Computed values

## an O vacancy near the interface of amorphous La2O3 on amorphous SiO2, 4.6 Å into the amorphous SiO2 from interface 2, at a site bonded to 2 Si
TASK results
remark: one site in one model; shallow levels aren't counted; the defect moves or rebonds away from this site
equilibrium charge state for EF = E_VBM of a-La2O3: 2 e
equilibrium charge state at EF = EC in a-La2O3: -2 e